Simulation summary

hexafluorobutadiene adsorbed on TiN(111), with a full layer of O in the places of the next N, and H on one O in three (molecular adsorbate, areal density 1.08 nm⁻²) was studied in r2SCAN+rVV10 (remark: not checked against measurements; an idealized termination; at best metastable, as a reacted form is lower in r2SCAN+rVV10), where its E_ads (negative for stable adsorption) equals -0.71 eV. Within r2SCAN+rVV10, CO2/α-Al2O3(0001) (clean surface) (molecular adsorbate, areal density 0.73 nm⁻²) is found to have an E_ads (negative for stable adsorption) of -1.56 eV. Within rev-vdW-DF2//r2SCAN+rVV10, SiBr4 on a Si(100)-(2×1) slab whose dimer atoms each carry one H (molecular adsorbate, areal density 0.85 nm⁻²) (remark: not checked against measurements) is found to have an E_ads (negative for stable adsorption) of -0.36 eV. Within rev-vdW-DF2, adsorbed Zn atom on Mo(110) (remark: this method missed its lab check) is found to have an adsorption energy (negative values indicate binding) of -1.49 eV and a formation energy with solid elemental Zn as reference of -0.39 eV. NH3 adsorbed on Ru(0001) precovered with 9.8 NH per nm² (1.02 nm² cell) was studied in r2SCAN+rVV10//rev-vdW-DF2 (remark: the same calculation in rev-vdW-DF2 missed its lab check on clean surfaces; the layer rearranges into a higher form than its reference, and a lower one may exist), where its adsorption energy (negative values indicate binding) equals -0.71 eV and its adsorption energy penalty vs. the clean surface (positive = weaker binding) equals 0.59 eV. MoF6 adsorbed on amorphous SiO2 with 2.1 OSiMe3 and 2.1 OH per nm² (coverage 0.69 per nm², intact) was studied in r2SCAN+rVV10 (remark: not checked against measurements; distant slab atoms move, so it may depend on the cell's size; one small patch, and a learned potential made the glass; the surface is metastable, as it has a lower form; at best metastable, as a reacted form is lower in r2SCAN+rVV10), where its E_ads (negative for stable adsorption) equals -0.65 eV. Within HSE06-D3//r2SCAN+rVV10, bare m-HfO2(-111) with adsorbed NH3 (molecular adsorbate, areal density 0.76 nm⁻²) is found to have an E_ads (negative for stable adsorption) of -1.39 eV. Within vdW-DF2, phenol adsorbed on bare RuAl(110) (molecular adsorbate, areal density 1.00 nm⁻²) (remark: the same calculation in r2SCAN+rVV10 missed its lab check) is found to have an E_ads (negative for stable adsorption) of -0.59 eV. Within r2SCAN+rVV10//rev-vdW-DF2, CH3NH2 adspecies on the Si termination of NbSi2(10-12) (remark: the same calculation in rev-vdW-DF2 missed its lab check; the surface itself rearranges) is found to have an adsorption energy (negative values indicate binding) of -1.27 eV and a formation energy E_f with respect to gaseous CH4, NH3 and H2 of -0.12 eV. Within RPBE//rev-vdW-DF2, HI adsorbed on Al-terminated γ-TiAl(110) (remark: the same calculation in rev-vdW-DF2 missed its lab check) is found to have an adsorption energy (negative values indicate binding) of 0.02 eV. Al(CH3CH(CH2)CH3)3 adsorbed on Al-terminated θ-CuAl2(001) precovered with 1.6 dmap per nm² (1.83 nm² cell, dmap: 1-dimethylamino-2-propoxide) was studied in r2SCAN+rVV10//rev-vdW-DF2 (remark: the same calculation in rev-vdW-DF2 missed its lab check on clean surfaces; an adsorbed state may be short-lived; only a state on top of the layer, and a chemisorbed one may have been missed; it may split as it lands), where its adsorption energy (negative values indicate binding) equals -0.75 eV. SiMe3(NHSiMe3) adsorbed on hydroxylated monoclinic ZrO2(-111), with 4.5 bridging OH per nm² (molecular adsorbate, areal density 0.75 nm⁻²) was studied in r2SCAN+rVV10 (remark: not checked against measurements; a bond of the surface opens), where its E_ads (negative for stable adsorption) equals -1.14 eV.